Calculated properties

Task: estimate the r2SCAN shifted to the HSE06 gap result for tetragonal Cs2 Er1 F6 K1 (I4/m, #87).
Answer: refractive index in the long-wavelength limit 1.47, ion-clamped dielectric constant 2.17, refractive index n (λ = 589 nm) 1.48, long-wavelength birefringence 0.001, birefringence at a wavelength of 589 nm 0.001 and Abbe value 90

Task: estimate the r2SCAN+rVV10 shifted to the HSE06 gap result for Rb3Al2Bi3 (Cmcm).
Answer: refractive index in the long-wavelength limit 3.13, ion-clamped dielectric constant 9.81, refractive index n (λ = 589 nm) 4.13, long-wavelength birefringence 0.798, birefringence at a wavelength of 589 nm 1.785 and photon energy at which the direct absorption coefficient reaches 1 μm⁻¹ 0.88 eV